At the WC level, Sr2Pt3LiSb4 (P-4m2) shows a density of states within about 0.2 eV of the Fermi level of 0.360 states/eV per atom.
According to DFT (PBEsol), AgPdSn (F-43m) (at the lattice parameters of AgAuSn) has a density of states within about 0.2 eV of the Fermi level of 0.463 states/eV per atom, a mean Fermi velocity of 9.536 10⁵ m/s, a shear modulus (Hill average) of 8.40 GPa, a Young's modulus (Hill average) of 24.20 GPa, an elastic constant C11 of 76.49 GPa and an elastic constant C12 of 62.71 GPa.
According to OFR2, Sr2PdLiAs2 (P-6m2) (-1% uniaxial strain parallel to [010]) has a density of states within about 0.2 eV of the Fermi level of 0.496 states/eV per atom.
According to DFT (r2SCAN), Zr5Se4 (I4/m) (+2% strain along [110], no Poisson relaxation) has a density of states within about 0.2 eV of the Fermi level of 0.639 states/eV per atom, an energy relative to the unstrained cell of 3.255 meV/atom and a uniaxial stress, positive in tension of 2.269 GPa.
According to rev-vdW-DF2, TiTe2 (Cmce) has a density of states within about 0.2 eV of the Fermi level of 0.526 states/eV per atom.
At the DFT (PBEsol) level, Sr2Pt4AgAs3 (P-4m2) (on the lattice of Sr2Pt4AgSb3) (remark: doubtful) shows a density of states within about 0.2 eV of the Fermi level of 0.555 states/eV per atom.
According to DFT-LDA, CoZn3 (I4/mmm) has a density of states within about 0.2 eV of the Fermi level of 0.510 states/eV per atom and a mean Fermi velocity of 4.018 10⁵ m/s.
According to DFT (PBEsol), CaMgCu2As2 (P-3m1) has a density of states within about 0.2 eV of the Fermi level of 0.070 states/eV per atom.
According to hybrid DFT (HSE06), Ba2Ag2Pd2Sb3 (I-4m2) has a density of states within about 0.2 eV of the Fermi level of 0.159 states/eV per atom.
According to r2SCAN+rVV10, Co8Pt (I4/mmm) (on the lattice of Co8Ni) has a density of states within about 0.2 eV of the Fermi level of 0.774 states/eV per atom, a spin polarisation near the Fermi level of -66.98 % and a largest spin moment on one atom of 1.915 μB.
According to DFT (PBEsol), MnZn2InN (P4/mmm) (at the lattice parameters of MnCo2InN) has a density of states within about 0.2 eV of the Fermi level of 0.483 states/eV per atom.
At the DFT (r2SCAN) level, RhPd7 (Fm-3m) shows a density of states within about 0.2 eV of the Fermi level of 1.910 states/eV per atom, a shear modulus (Hill average) of 54.99 GPa, a Young's modulus (Hill average) of 151.0 GPa, an elastic constant C11 of 239.3 GPa, an elastic constant C12 of 177.4 GPa and an elastic constant C44 of 80.76 GPa.